DFT-r2SCAN run on non-crystalline In-Ga oxide of metal composition In:Ga = 1:5, O atom (bonded to 1 In and 2 Ga; 2.60 Å from the defect) at an O vacancy (charge 0; the missing O was bonded to 3 Ga; nearest metals Ga at 1.5 Å, Ga at 1.5 Å, Ga at 3.4 Å, Ga at 3.7 Å and Ga at 3.7 Å) (remark: such values missed their lab check; a learned potential made the glass; includes a lasting rearrangement of the glass) finished: quadrupole coupling C_Q of ¹⁷O = 5.01 MHz, field-gradient asymmetry η = 0.65